crystal & symmetry & method & remark & result \\
\hline
SrZnOS & P6$_{3}$mc, hexagonal & r2SCAN & - & max. EO coefficient r$_{ij}$ 2.99 pm/V; (n³r)_max 23.0 pm/V; maximum electro-optic figure of merit n³r/ε (ε along the field) 2.55 pm/V \\
K4P2O7 & P63/mmc & r2SCAN & has imaginary modes & minimum phonon frequency (negative if imaginary) -131 1/cm; max. phonon frequency 1179 1/cm; highest LO phonon frequency at Γ 1179 1/cm \\